First-principles data

- BaCaO2 in Pnma, (102) surface, ending in Ba over O, Ba and O, from the bulk band edges: DFT (r2SCAN) ionisation energy 3.48 eV
- monoclinic AlCuTeS in Cc, (010) face, outermost layer Al, subsurface TeS, from the bulk band edges: hybrid DFT (HSE06) ionisation energy 5.71 eV
- monoclinic Bi<sub>2</sub>AsS<sub>2</sub> in C2/m, (20-1) face, outermost layer Bi, subsurface S, from the bulk band edges: r2SCAN+rVV10 ionisation energy 4.15 eV
- triclinic BaSi<sub>7</sub>P<sub>10</sub> in P1, (01-1) face, outermost layer P, subsurface Si, from the bulk band edges: hybrid DFT (HSE06) ionisation energy 6.02 eV
- tetragonal B<sub>2</sub>AsP in I-42d, (101) face, outermost layer a half-occupied layer of B, subsurface As, from the bulk band edges: hybrid DFT (HSE06) ionisation energy 5.42 eV
- monoclinic IrPtSr<sub>2</sub>O<sub>6</sub> in C2/m, (110) face, outermost layer Pt, subsurface O, from the bulk band edges: hybrid DFT (HSE06) ionisation energy 5.13 eV
- Tl3BiCl6 in P42/m, (101) surface, ending in half a plane of Tl over Cl and Tl, from the bulk band edges: r2SCAN+rVV10 ionisation energy 6.45 eV
- Aurivillius-phase strontium bismuth niobate in Cmc2<sub>1</sub>, (110) face, outermost layer O, subsurface Bi, O and NbO, from the bulk band edges: hybrid DFT (HSE06) ionisation energy 7.36 eV
- C20H28CoNa2O26 in P-1, no. 2, (111) face, HO3-terminated, with CH5O beneath, from the bulk band edges: r2SCAN+U+rVV10 ionisation energy 6.12 eV
- enargite-type copper selenophosphate, (110) face, outermost layer CuSe, subsurface CuSe and Cu, from the bulk band edges: hybrid DFT (HSE06) ionisation energy 5.13 eV
- orthorhombic ordered PbZr<sub>0.4</sub>Ti<sub>0.6</sub>O<sub>3</sub> in Pmm2, (010) face, outermost layer a half-occupied layer of PbO, subsurface ZrO<sub>2</sub>, PbO and TiO<sub>2</sub>, from the bulk band edges: hybrid DFT (HSE06) ionisation energy 6.09 eV
- tetragonal AlKTe<sub>2</sub> in I4/mcm, (101) face, outermost layer Te, subsurface KAl, from the bulk band edges: r2SCAN+rVV10 ionisation energy 5.08 eV